{"formula": "ZnMnTe2", "sg": "P-4m2", "xc": "r2SCAN+rVV10", "modulus of elasticity in shear [GPa]": 17.1, "modulus of elasticity [GPa]": 45.6, "ν": 0.34, "D_calc [g/cm³]": 5.30, "inverse volume compressibility [GPa]": 46.5, "universal elastic anisotropy (A_U)": 0.63}
{"formula": "Cr2 Mo2 V3", "sg": "No. 12", "xc": "DFT (r2SCAN)", "modulus of elasticity in shear [GPa]": 85.6, "modulus of elasticity [GPa]": 220, "ν": 0.29, "D_calc [g/cm³]": 7.83, "inverse volume compressibility [GPa]": 171, "universal elastic anisotropy (A_U)": 0.71}
{"formula": "Rb3 Sb2 Sc1 Te6", "sg": "No. 12", "xc": "r2SCAN+rVV10", "modulus of elasticity in shear [GPa]": 18.7, "modulus of elasticity [GPa]": 46.8, "ν": 0.25, "D_calc [g/cm³]": 5.06, "inverse volume compressibility [GPa]": 31.8, "universal elastic anisotropy (A_U)": 1.3}
{"formula": "PuO(AsO4)", "sg": "C2/c", "xc": "DFT (r2SCAN)", "modulus of elasticity in shear [GPa]": 26.4, "modulus of elasticity [GPa]": 65.5, "ν": 0.24, "D_calc [g/cm³]": 6.05, "inverse volume compressibility [GPa]": 22.2, "universal elastic anisotropy (A_U)": 6.9}
{"formula": "Na1 S2 Yb1", "sg": "No. 166", "xc": "DFT (r2SCAN)", "modulus of elasticity in shear [GPa]": 31.3, "modulus of elasticity [GPa]": 77.3, "ν": 0.23, "D_calc [g/cm³]": 4.91, "inverse volume compressibility [GPa]": 47.2, "universal elastic anisotropy (A_U)": 0.45}
{"formula": "Ir6 Mn1 Sc5", "sg": "No. 71", "xc": "DFT (r2SCAN)", "modulus of elasticity in shear [GPa]": 82.4, "modulus of elasticity [GPa]": 215, "ν": 0.30, "D_calc [g/cm³]": 12.3, "inverse volume compressibility [GPa]": 183, "universal elastic anisotropy (A_U)": 0.16}
{"formula": "Au1 Pd1 Pt2", "sg": "No. 166", "xc": "DFT (r2SCAN)", "modulus of elasticity in shear [GPa]": 53.2, "modulus of elasticity [GPa]": 148, "ν": 0.39, "D_calc [g/cm³]": 18.3, "inverse volume compressibility [GPa]": 217, "universal elastic anisotropy (A_U)": 1.1}
{"formula": "Cr2 La1 P2", "sg": "No. 139", "xc": "DFT (r2SCAN)", "modulus of elasticity in shear [GPa]": 48.7, "modulus of elasticity [GPa]": 122, "ν": 0.26, "D_calc [g/cm³]": 5.60, "inverse volume compressibility [GPa]": 83.8, "universal elastic anisotropy (A_U)": 0.34}
{"formula": "C1 La2 P2 Ru2", "sg": "No. 12", "xc": "DFT (r2SCAN)", "modulus of elasticity in shear [GPa]": 63.3, "modulus of elasticity [GPa]": 163, "ν": 0.29, "D_calc [g/cm³]": 7.14, "inverse volume compressibility [GPa]": 126, "universal elastic anisotropy (A_U)": 0.52}
{"formula": "CuGa2", "sg": "Fm-3m", "xc": "DFT (r2SCAN)", "modulus of elasticity in shear [GPa]": 36.3, "modulus of elasticity [GPa]": 96.3, "ν": 0.33, "D_calc [g/cm³]": 7.09, "inverse volume compressibility [GPa]": 92.2, "universal elastic anisotropy (A_U)": 0.65}
{"formula": "Mo2 Ta1 V2", "sg": "No. 166", "xc": "DFT (r2SCAN)", "modulus of elasticity in shear [GPa]": 76.0, "modulus of elasticity [GPa]": 205, "ν": 0.35, "D_calc [g/cm³]": 10.4, "inverse volume compressibility [GPa]": 224, "universal elastic anisotropy (A_U)": 0.70}
{"formula": "CsCO2N5", "sg": "C2/c", "xc": "DFT (r2SCAN)", "modulus of elasticity in shear [GPa]": 6.4, "modulus of elasticity [GPa]": 16.7, "ν": 0.32, "D_calc [g/cm³]": 2.90, "inverse volume compressibility [GPa]": 15.2, "universal elastic anisotropy (A_U)": 2.8}
{"formula": "Nb2 Sb1 Zr1", "sg": "No. 63", "xc": "DFT (r2SCAN)", "modulus of elasticity in shear [GPa]": 51.5, "modulus of elasticity [GPa]": 138, "ν": 0.34, "D_calc [g/cm³]": 8.15, "inverse volume compressibility [GPa]": 144, "universal elastic anisotropy (A_U)": 1.0}
{"formula": "Y4Ru3Pd", "sg": "P4/mmm", "xc": "DFT (r2SCAN)", "modulus of elasticity in shear [GPa]": 45.6, "modulus of elasticity [GPa]": 121, "ν": 0.32, "D_calc [g/cm³]": 7.98, "inverse volume compressibility [GPa]": 114, "universal elastic anisotropy (A_U)": 0.22}
{"formula": "Zr6Bi2Te", "sg": "Amm2", "xc": "DFT (r2SCAN)", "modulus of elasticity in shear [GPa]": 40.7, "modulus of elasticity [GPa]": 109, "ν": 0.33, "D_calc [g/cm³]": 8.57, "inverse volume compressibility [GPa]": 108, "universal elastic anisotropy (A_U)": 0.74}
{"formula": "SrCa2Ga2Al2", "sg": "R-3m", "xc": "DFT (r2SCAN)", "modulus of elasticity in shear [GPa]": 25.9, "modulus of elasticity [GPa]": 61.2, "ν": 0.18, "D_calc [g/cm³]": 3.30, "inverse volume compressibility [GPa]": 24.2, "universal elastic anisotropy (A_U)": 3.0}
{"formula": "vanadinite (Pb5V3O12Cl)", "xc": "DFT (r2SCAN)", "modulus of elasticity in shear [GPa]": 23.6, "modulus of elasticity [GPa]": 60.9, "ν": 0.29, "D_calc [g/cm³]": 6.86, "inverse volume compressibility [GPa]": 46.7, "universal elastic anisotropy (A_U)": 0.23, "experiment": "density 6.9 g/cm³ (vanadinite, specific gravity of mineral)"}
{"formula": "S9 Sb8", "sg": "No. 166", "xc": "r2SCAN+rVV10", "modulus of elasticity in shear [GPa]": 19.8, "modulus of elasticity [GPa]": 49.5, "ν": 0.25, "D_calc [g/cm³]": 4.85, "inverse volume compressibility [GPa]": 26.0, "universal elastic anisotropy (A_U)": 2.7}
{"formula": "WRhIr2", "sg": "Ama2", "xc": "DFT (r2SCAN)", "modulus of elasticity in shear [GPa]": 189, "modulus of elasticity [GPa]": 482, "ν": 0.28, "D_calc [g/cm³]": 19.5, "inverse volume compressibility [GPa]": 359, "universal elastic anisotropy (A_U)": 0.08}
{"formula": "Ag3 Ba2 Bi4 In1", "sg": "No. 115", "xc": "r2SCAN+rVV10", "modulus of elasticity in shear [GPa]": 14.1, "modulus of elasticity [GPa]": 38.7, "ν": 0.37, "D_calc [g/cm³]": 8.53, "inverse volume compressibility [GPa]": 48.6, "universal elastic anisotropy (A_U)": 0.78}
{"formula": "Ca2 Ge1 Ni4 P3", "sg": "No. 115", "xc": "DFT (r2SCAN)", "modulus of elasticity in shear [GPa]": 58.4, "modulus of elasticity [GPa]": 151, "ν": 0.30, "D_calc [g/cm³]": 5.45, "inverse volume compressibility [GPa]": 123, "universal elastic anisotropy (A_U)": 0.22}
{"formula": "Fe6 Ni5 Pd1", "sg": "No. 65", "xc": "DFT (r2SCAN)", "modulus of elasticity in shear [GPa]": 78.0, "modulus of elasticity [GPa]": 206, "ν": 0.32, "D_calc [g/cm³]": 8.78, "inverse volume compressibility [GPa]": 192, "universal elastic anisotropy (A_U)": 2.0}
{"formula": "Ti4RhPd", "sg": "P4/mmm", "xc": "DFT (r2SCAN)", "modulus of elasticity in shear [GPa]": 70.7, "modulus of elasticity [GPa]": 185, "ν": 0.31, "D_calc [g/cm³]": 7.13, "inverse volume compressibility [GPa]": 161, "universal elastic anisotropy (A_U)": 0.60}
{"formula": "Ag2 Ga1 Sc1 Se4", "sg": "No. 82", "xc": "r2SCAN+rVV10", "modulus of elasticity in shear [GPa]": 10.5, "modulus of elasticity [GPa]": 29.7, "ν": 0.41, "D_calc [g/cm³]": 5.19, "inverse volume compressibility [GPa]": 57.5, "universal elastic anisotropy (A_U)": 0.65}